compound & space group & system & functional & remark & result \\
\hline
MnRuRhGe (manganese ruthenium rhodium germanide) & F$\bar{4}$3m & -1% biaxial strain in the (001) plane & PBEsol & - & theoretical density 10.48 g cm⁻³; average nearest-neighbour interatomic distance 2.575 angstrom; shortest Ru–neighbor distance in the first coordination shell 2.575 angstrom; longest Ru–X distance (X = first-shell neighbor) 2.575 angstrom; (001) out-of-plane strain 1.197 % \\
TiNb$_{2}$Si$_{2}$C$_{5}$ & P3m1 & - & r2SCAN & - & theoretical density 4.678 g cm⁻³; average nearest-neighbour interatomic distance 1.965 angstrom; a-axis lattice constant 3.249 angstrom; c-axis lattice parameter 13.59 angstrom; average distance from the Ti site to its 4 nearest neighbors 2.015 angstrom \\
PuRhAl intermetallic & P$\bar{6}$2m & - & PBEsol & not the ground state & theoretical density 11.30 g cm⁻³; average nearest-neighbour interatomic distance 2.708 angstrom; a-axis lattice constant 6.811 angstrom; c-axis lattice parameter 4.105 angstrom; average distance from the Al site to its 12 nearest neighbors 2.937 angstrom \\
Mg$_{2}$ZnAl intermetallic & P6$_{3}$/mmc & - & r2SCAN & - & theoretical density 3.094 g cm⁻³; average nearest-neighbour interatomic distance 2.748 angstrom; a-axis lattice constant 4.452 angstrom; c-axis lattice parameter 8.818 angstrom; average distance from the Zn site to its 11 nearest neighbors 2.852 angstrom \\